{"compound": "InGaZnO4 quenched into the amorphous state at 3 K ps⁻¹", "system": "Zn atom (bonded to 5 O; 3.40 Å from the defect) at an O vacancy holding one H (charge -1; as H on metal; the missing O was bonded to 1 In, 1 Ga and 1 Zn; nearest metals In at 1.7 Å, Ga at 1.8 Å, Zn at 2.1 Å, Zn at 2.8 Å and Ga at 3.1 Å)", "method": "HSE06 on r²SCAN geometries", "remark": "such values missed their lab check; a learned potential made the glass; metals trap two of the electrons, and in HSE06 such forms are almost never as stable as charge +1", "⁶⁷Zn quadrupole coupling constant (C_Q) [MHz]": -17.6}